Calculated properties

Calculations on a neutral Al vacancy (site 1 of 5) in Ru2Cu3Al10 in P-1 (30-atom cell, from the pure elements) with r²SCAN yield a defect formation energy of 2.71 eV.

Calculations on a neutral In vacancy ($\mathrm{V_{In}}$) in tetragonal Zr$_{2}$Pd$_{2}$Ag$_{2}$InAl in P-4m2, no. 115 (vs. pure elements, 32 atoms/cell) with SCAN+rVV10 (remark: doubtful: it includes the strain energy of another functional's geometry) yield a defect formation energy of 3.01 eV.

With HSE, we obtain for a neutral Ti vacancy ($\mathrm{V_{Ti}}$) in a sheet of TiGeTe$_{4}$ (vs. pure elements, 36 atoms/cell) (remark: doubtful: it includes the strain energy of another functional's geometry) a defect formation energy of 4.67 eV.

Calculations on neutral O in an interstitial position ($\mathrm{O_{i}}$) in hexagonal MnFe$_{6}$Ge in P-6m2, no. 187 (vs. pure elements, 24 atoms/cell) with r2SCAN+rVV10 yield a defect formation energy of -1.40 eV.

Calculations on a neutral Ga vacancy (site 1 of 4) in Ti3Ga5 in Pmmm (32-atom cell, Ga-rich) with r²SCAN yield a defect formation energy of 1.04 eV.

Calculations on a neutral In-on-Zr antisite ($\mathrm{In_{Zr}}$) in tetragonal ZrAg$_{2}$In in P4mm, no. 99 (vs. pure elements, 32 atoms/cell) with PET-OMat-S (machine-learned potential) yield a defect formation energy of 0.19 eV.

With MS2, we obtain for a neutral N vacancy ($\mathrm{V_{N}}$) (site 3 of 4) in monoclinic HfZr$_{2}$N$_{2}$O$_{3}$ in Cm, no. 8 (vs. pure elements, 32 atoms/cell) (remark: doubtful: it includes the strain energy of another functional's geometry) a defect formation energy of 4.39 eV.

Calculations on a neutral O vacancy ($\mathrm{V_{O}}$) in monoclinic NaOH (vs. pure elements, 24 atoms/cell) with r²SCAN yield a defect formation energy of 3.80 eV.

With PET-MAD-S 1.6 (machine-learned potential), we obtain for a neutral Zr vacancy ($\mathrm{V_{Zr}}$) in tetragonal ZrN in I4/mmm, no. 139 ((001) biaxial strain ε = +1.6%, 32-atom cell, Zr-rich limit) a defect formation energy of 2.97 eV.

With r²SCAN, we obtain for a neutral Mg vacancy ($\mathrm{V_{Mg}}$) in trigonal MgCdHg$_{2}$Se$_{4}$ in P3m1, no. 156 (vs. pure elements, 32 atoms/cell) a defect formation energy of 5.06 eV.

Calculations on a neutral B-on-P antisite in B4P2AsSb in P-4m2 (32-atom cell, from the pure elements) with HSE (remark: doubtful: it includes the strain energy of another functional's geometry) yield a defect formation energy of 3.51 eV.

With r²SCAN, we obtain for a neutral Nb vacancy (site 4 of 5) in Nb12Pd3In in Pmmm (32-atom cell, from the pure elements) a defect formation energy of 2.40 eV.

Calculations on a neutral S-on-As antisite ($\mathrm{S_{As}}$) in triclinic Mo$_{2}$AsS$_{2}$ in P-1, no. 2 (vs. pure elements, 30 atoms/cell) with LDA (remark: doubtful: it includes the strain energy of another functional's geometry) yield a defect formation energy of -0.91 eV.

Calculations on a neutral Cu-on-Ag antisite in AuAgCuIn in P3m1 (36-atom cell, from the pure elements) with BEEF-vdW (remark: doubtful: it includes the strain energy of another functional's geometry) yield a defect formation energy of 0.13 eV.

With HSE, we obtain for a neutral Sc-on-La antisite ($\mathrm{Sc_{La}}$) in cubic LaScZn$_{4}$ in F-43m, no. 216 (vs. pure elements, 24 atoms/cell) (remark: doubtful: it includes the strain energy of another functional's geometry) a defect formation energy of -0.07 eV.

With SOGGA, we obtain for a neutral Mg vacancy ($\mathrm{V_{Mg}}$) (site 3 of 3) in triclinic Mg$_{5}$Pt$_{3}$ in P-1, no. 2 (supercell size: 32 atoms, chemical potential limit: Pt-rich) (remark: doubtful: it includes the strain energy of another functional's geometry) a defect formation energy of 1.33 eV.

With optB86b-vdW, we obtain for a neutral Y-on-Mg antisite ($\mathrm{Y_{Mg}}$) (site 1 of 2) in rhombohedral Mg$_{2}$YBiO$_{6}$ in R3, no. 146 (vs. pure elements, 40 atoms/cell) (remark: doubtful: it includes the strain energy of another functional's geometry) a defect formation energy of -1.98 eV.

With rev-vdW-DF2, we obtain for the neutral vacancy ($\mathrm{V_{S}}$) (site 2 of 4) in orthorhombic S in P2$_{1}$2$_{1}$2$_{1}$, no. 19 (vs. pure elements, 32 atoms/cell) a defect formation energy of 0.18 eV.

Calculations on a neutral N self-interstitial ($\mathrm{N_{i}}$) in monoclinic In$_{2}$Ga$_{2}$AlN$_{5}$ in Cm, no. 8 (vs. pure elements, 30 atoms/cell) with r²SCAN yield a defect formation energy of 3.85 eV.

With SevenNet-l3i5 (machine-learned potential), we obtain for a neutral Se vacancy ($\mathrm{V_{Se}}$) (next to 6 In) in trigonal In$_{5}$GaTe$_{4}$Se$_{2}$ in P3m1, no. 156 (vs. pure elements, 36 atoms/cell) a defect formation energy of 1.32 eV.

Calculations on a neutral Zn vacancy ($\mathrm{V_{Zn}}$) in tetragonal Zr$_{2}$Cu$_{2}$Zn in P4/mbm, no. 127 (vs. pure elements, 30 atoms/cell) with r²SCAN yield a defect formation energy of 2.71 eV.

With PET-MAD-S 1.6 (machine-learned potential), we obtain for a neutral Cu interstitial in MgHgZn4Te6 in Cm (36-atom cell, from the pure elements) a defect formation energy of 1.06 eV.

Calculations on neutral Cu in an interstitial position ($\mathrm{Cu_{i}}$) in triclinic MgPb$_{7}$Se$_{8}$ in P-1, no. 2 (vs. pure elements, 32 atoms/cell) with r²SCAN yield a defect formation energy of 1.60 eV.

Calculations on a neutral Ba interstitial in BaScAsO5 in C2/c (32-atom cell, from the pure elements) with LDA (remark: doubtful: it includes the strain energy of another functional's geometry) yield a defect formation energy of -0.56 eV.

Calculations on a neutral Pt vacancy ($\mathrm{V_{Pt}}$) in monoclinic Ca$_{2}$PtGe$_{2}$ in C2/m, no. 12 (vs. pure elements, 30 atoms/cell) with optB88-vdW (remark: doubtful: it includes the strain energy of another functional's geometry) yield a defect formation energy of 2.30 eV.

Calculations on a neutral vanadium vacancy ($\mathrm{Vac_{V}}$) (next to 1 Cr, 4 Mn and 9 V) in tetragonal V$_{4}$CrMn in P4/mmm, no. 123 (vs. pure elements, 24 atoms/cell) with LDA (remark: doubtful: it includes the strain energy of another functional's geometry) yield a defect formation energy of 4.06 eV.

With r2SCAN+rVV10, we obtain for a neutral vanadium vacancy ($\mathrm{Vac_{V}}$) in monoclinic ZrVO$_{4}$ in P2/c, no. 13 (vs. pure elements, 24 atoms/cell) (remark: doubtful: it includes the strain energy of another functional's geometry) a defect formation energy of 9.45 eV.

Calculations on a neutral Ca vacancy (12-fold site) in Ca2La2Ru in P4/mmm (30-atom cell, from the pure elements) with HSE (remark: doubtful: it includes the strain energy of another functional's geometry) yield a defect formation energy of 0.84 eV.

Calculations on a neutral Si vacancy ($\mathrm{V_{Si}}$) (site 3 of 7) in triclinic Ge$_{3}$Si$_{13}$ in P1, no. 1 (supercell size: 32 atoms, chemical potential limit: Si-rich) with r²SCAN yield a defect formation energy of 3.74 eV.

Calculations on a neutral Cd-on-Zn antisite (site 2 of 2) in CdSnZn2O4 in Pm (32-atom cell, from the pure elements) with r2SCAN+D3(BJ) (remark: doubtful: a label or description may not fit the structure that was computed) yield a defect formation energy of 0.98 eV.

Calculations on a neutral Au vacancy ($\mathrm{V_{Au}}$) (3-fold site) in trigonal Sr$_{2}$Au$_{6}$Ge$_{3}$ in P31m, no. 157 (vs. pure elements, 33 atoms/cell) with r²SCAN (remark: doubtful: a label or description may not fit the structure that was computed) yield a defect formation energy of 1.23 eV.

With PET-OMat-S (machine-learned potential), we obtain for the point defect Va_Cr^× in TiCrIr6 in P4/mmm, no. 123 (32-atom cell, from the pure elements) a defect formation energy of 2.65 eV.